transition-state theory on HSE06-D3(BJ)//r²SCAN+rVV10 gives the reaction Cl* + H* → HCl(g) (recombinative desorption) with one atom from each of two neighbouring top atoms that aren't dimerised (GeH-Cl and GeH-H) on otherwise H-covered Si(001)-2×1 (2.36 nm² cell) (remark: r2SCAN+rVV10 missed its lab check on barriers; a higher saddle may lie on the way; a lower path may exist; the surface rearranged as it relaxed) a log k (base 10, s⁻¹), 400 °C of 0.1, a log k (base 10, s⁻¹), 600 °C of 3.1, a log k (base 10, s⁻¹), 800 °C of 4.9 and a log k (base 10, s⁻¹), 1000 °C of 6.2.